| Formula | Case | Functional | Remark | Areal density of N-Zr bonds from electrode to oxide [per nm²] | Mean length of N-Zr bonds from electrode to oxide [Å] | Areal density of Ti-O bonds from electrode to oxide [per nm²] | Mean length of Ti-O bonds from electrode to oxide [Å] |
|---|---|---|---|---|---|---|---|
| stack of monoclinic ZrO2(010) between TiN(001) electrodes | heterointerface 2 | DFT-r2SCAN | one small model of the interface | 5.5 | 2.39 | 10.1 | 2.11 |